compound  symmetry  system  functional  remark  result
SrCaGe4O10  P1  -  DSH  -  calculated band gap 5.9 eV
Mn3Cr4Fe3CoSi5  R3m  -  MACE-MPA-0 (machine-learned potential)  -  V/N 11 Å³ per atom
Pd6Cu3AgSb2  Cm  -  DFT-r2SCAN  -  electronic density of states near the Fermi level (within about 0.4 eV) 0.346 states/eV per atom
(111) fluorite-type neptunium dihydride surface  -  8.9 Å thick film  rVV10  not the ground state  E_vac − EF 3.4 eV
TiNbN2  P2/m  neutral niobium vacancy (site 1 of 2), 24-atom cell, chemical potentials of the pure elements  DFT-r2SCAN  -  E_form 1.1 eV
HfSi2C3  Imm2  (100) surface, 8.0 Å film  HISS  -  calculated band gap 1.8 eV
Co3Ni5  P2/m  -  SevenNet-l3i5 (machine-learned potential)  -  incompressibility 215 GPa
Zr4GaSi  P4/mcc  -  r2SCAN+SOC  -  electronic density of states near the Fermi level (within about 0.4 eV) 0.763 states/eV per atom